Crystal & Symmetry & Case & Functional & eQV_zz/h at the ⁷⁵As nucleus [MHz] & Local spin population from Voronoi analysis [electrons] \\
\hline
rutile GeO2 & P42/mnm & As on Ge's site next to N on O's site, charge +1, spin 1/2, about Cs symmetry, nucleus: As with 5 O at 1.81 to 1.86 Å and 1 N at 1.88 Å, part of the defect, 1.88 Å from the atom with the most spin & PBEsol on HSE06 geometries & -62.3 & -0.006 \\
gallium(III) arsenide & - & Cr substituting for Ga (CrGa), charge -1, spin 2, about Cs symmetry, nucleus: As with 3 Ga at 2.41 to 2.44 Å and 1 Cr at 2.48 Å, 2.48 Å from the atom with the most spin & r2SCAN on HSE06 geometries & -72.6 & -0.067 \\
4H-silicon carbide & - & F–As defect pair (FC–AsSi), 4H polytype, charge +1, spin 1/2, on the hexagonal site of Si and the quasi-cubic site of C, about C1 symmetry, nucleus: As with 3 C at 1.96 to 2.00 Å, part of the defect, 3.16 Å from the atom with the most spin & PBEsol on HSE06 geometries & -144 & 0.076 \\